First-principles data

We ran scalar-relativistic ωB97M-V on a free pair of neutral calcium and tungsten atoms (lowest electronic state found, relative to the separate atoms) (remark: not checked against measurements) and found that its interaction energy (0.7 Å apart) is 622.5 eV, its interaction energy (0.8 Å apart) is 370.7 eV and its interaction energy (0.9 Å apart) is 226.7 eV.

We ran GGA-PBEsol on P42/nmc HfO$_2$ containing 1.56% uncompensated V_O per O site (clamped to the polar phase's (111) plane at 0% biaxial strain, in its own lowest orientation, Hf32O63 cell) (remark: not checked against measurements) and found that its mean optical permittivity is 5.35.